formula  space group  theory  formation energy [eV per atom]
NaLiAl2Se4  I-4  PBEsol  -1.0